When a (100)-oriented surface of Ba2NpNbO6 (space group C2/m, no. 12) is calculated with r²SCAN (remark: perhaps lowered by a distortion), the surface energy per unit area is 0.90 J m-2. We ran r2SCAN+rVV10 on the (001) surface of GaSn2Bi (space group I-42d) and found that its surface energy per unit area is 0.62 J m-2. When the (100) surface of GaMo4S8 (space group F-43m) is calculated with r²SCAN, the surface energy per unit area is 0.47 J m-2. When a (110)-oriented surface of Ca16HfGe15O48 (space group P-1, no. 2) is calculated with r²SCAN, the surface energy per unit area is 1.33 J m-2.